Simulation summary

Calculations on lattice diffusion of Pd in fcc Rh with r²SCAN (remark: this method missed its lab check) yield a diffusion barrier of the Pd_RhV_Rh pair of 1.86 eV.